Computed values

| Crystal | Space group | Case | Theory | Remark | Formation energy [eV] |
|---|---|---|---|---|---|
| orthorhombic As3SSn4 | Cmmm, orthorhombic | neutral Sn on the As site (Sn_As) (site 1 of 2), 32-atom cell, μ_i = μ_i(pure element) | LDA | doubtful: it includes the strain energy of another functional's geometry | 0.65 |
| trigonal BiIn2NiPd | P3m1, trigonal | neutral Bi vacancy (V_Bi), 30-atom cell, μ_i = μ_i(pure element) | HSE | doubtful: it includes the strain energy of another functional's geometry | 0.74 |
| orthorhombic BaCaTe3Zn | Cmcm, orthorhombic | neutral Ba vacancy (V_Ba), 36-atom cell, μ_i = μ_i(pure element) | GGA-PBEsol | - | 5.34 |
| Cu2In3Ga | P-4m2 | neutral In-on-Ga antisite, 24-atom cell, from the pure elements | HSE | doubtful: it includes the strain energy of another functional's geometry | 0.01 |